- CsAsS3 in Immm: MS1 volume 35.1 Å³ per atom